* ordered Hg0.5Zn0.5S (11-20) surface in R3m: r2SCAN+rVV10 VBM depth below vacuum 5.9 eV
* RhSbTe (100) surface in P2_13: r²SCAN VBM depth below vacuum 4.9 eV
* ordered ZnTe0.5S0.5 (11-20) surface in R3m: r2SCAN+rVV10 VBM depth below vacuum 5.4 eV
* Cu2MnSiS4 in I-4, (100) surface: r²SCAN VBM depth below vacuum 6.0 eV
* melilite-type Be2F7LiNa2 (101) surface: r²SCAN VBM depth below vacuum 8.4 eV
* ordered Hg0.5Cd0.5Se0.5S0.5 (001) surface in I2_12_12_1: r²SCAN VBM depth below vacuum 5.8 eV
* rock salt PoSr (100) surface: r²SCAN VBM depth below vacuum 4.6 eV
* iron aluminum selenide FeAl2Se4 in P-3m1, (0001) surface: r2SCAN+rVV10 VBM depth below vacuum 4.3 eV